Calculated properties

crystal & space group & system & theory & remark & result \\
\hline
O vacancy in the near-interface region of amorphous HfO₂ on a single WSe₂ layer & - & 5.2 Å into the amorphous HfO2 from interface 1, at a site bonded to 4 Hf & r2SCAN+rVV10 & one site in one model; a nearby site is lower; a lower state of another sort isn't counted; a lower structure may be missing; the same calculation in HSE06 missed its lab check & effective correlation energy U (charge +1) 0.03 eV \\
interstitial Ru in amorphous Si₄O₅N₂ & - & charge 0, mean over cells & DD-PBE0 on r2SCAN geometries & not checked against measurements; a learned potential made the glass; charge or spin leaves the guest in some cells; a lower path may be missing & barrier to migrate 10 Å from its lowest site 2.49 eV \\
otherwise clean InAs(110) & - & reaction C2H5* + H* → C2H6(g) (recombinative desorption) at two top atoms that face each other across a trough (In-C2H5 and As-H), 1.57 nm² cell & ωB97M-V//r2SCAN+rVV10 & r2SCAN+rVV10 missed its lab check on barriers & activation barrier 1.22 eV; reverse barrier (from the adsorbed products) 2.32 eV \\
2H-MoTe2 & P63/mmc & Sc on Mo's site & r2SCAN+rVV10 with HSE06 band edges & less sure for a partly filled d or f shell; a charge may not be stable; this method missed its lab check & transition level above valence band (-2/-3) 1.12 eV; transition level below conduction band (-2/-3) 0.07 eV \\
gaseous MoI & - & name: molybdenum monoiodide & binary-encounter-Bethe (BEB) theory on G0W0 levels//ωB97X-D3(BJ) & not checked against measurements & total electron-impact ionization cross section at 8 eV 0.00601 Å²; total electron-impact ionization cross section at 10 eV 1.02 Å²; total electron-impact ionization cross section at 12 eV 3.02 Å²; total electron-impact ionization cross section at 15 eV 5.61 Å²; total electron-impact ionization cross section at 20 eV 8.56 Å²; total electron-impact ionization cross section at 30 eV 11.7 Å² \\
2H-aluminum nitride & - & Zr dopant on an Al site next to a Ca dopant on an Al site, charge +1, spin 1/2, about C1 symmetry, nucleus: Al with 4 N at 1.86 to 1.94 Å, 1.94 Å from the atom with the most spin & HSE06 & the isotropic part lacks core polarization & isotropic ²⁷Al hyperfine coupling a -20.6 MHz; axial ²⁷Al hyperfine coupling b (A∥ = a + 2b) 0.89 MHz \\
otherwise clean 2×2 reconstruction of the InP(111)A face & - & reaction CH3* → CH3(g) (desorption of a radical) at a surface In atom, a neighbouring P bears nothing, 1.80 nm² cell & rev-vdW-DF2//r2SCAN+rVV10 & not checked against measurements & desorption energy 1.17 eV \\
antiparallel CdCl₂/SnSe₂ heterobilayer with AbC AcB stacking (CdCl₂ on top) & - & sites lettered from the bottom, anions in capitals, strained to a common lattice & rev-vdW-DF2 with spin-orbit coupling & not checked against measurements & calculated band gap 0.7 eV \\